First-principles data

r²SCAN gives an In atom (neighbours O at 2.08, 2.12, 2.18, 2.19 and 2.24 Å; nearest metal Zn at 3.24 Å; 4.14 Å from the defect) at an O vacancy (charge +1; the missing O was bonded to 2 In, 1 Ga and 1 Zn; nearest metals In at 1.8 Å, In at 2.1 Å, Ga at 2.1 Å, Zn at 2.7 Å and In at 3.1 Å) in InGaZnO4 (amorphous) (remark: not checked against measurements; a learned potential made the glass; this method's Ga and In couplings were 30 to 70% too small in two measured radicals; the isotropic part lacks core polarization) an isotropic hyperfine constant A_iso of ¹¹⁵In of 90.9 MHz, a smallest-magnitude eigenvalue of the In-115 hyperfine matrix of 90.0 MHz, a principal hyperfine parameter A_ii of ¹¹⁵In (second largest in magnitude) of 90.3 MHz and a largest-magnitude principal value of the ¹¹⁵In hyperfine tensor of 92.4 MHz.